A15 triniobium tin | rSCAN | density of states within about 0.2 eV of the Fermi energy 1.393 states/eV per atom
K2ScH5 in P4/mmm, no. 123 | vdW-DF3-opt1 | theoretical bandgap 2.10 eV